DFT results

crystalline silicon (Fd-3m) doped to 1.5×10²¹ cm⁻³ with substitutional beryllium (3.12 atomic percent), regularly spaced neutral dopants, constrained to the pristine r2SCAN cell by r2SCAN (remark: not checked against measurements) → SOC-induced change in E_VBM − EF (undoped host, rigid-band approximation, same hole concentration) 0.015 eV
ZnSe (F-43m) at a substitutional Li doping level of 6.9×10²⁰ cm⁻³ (Zn-site dopant fraction x = 3.12%), regularly spaced neutral dopants, constrained to the pristine r2SCAN cell by r2SCAN (remark: not checked against measurements) → SOC-induced change in E_VBM − EF (undoped host, rigid-band approximation, same hole concentration) 0.086 eV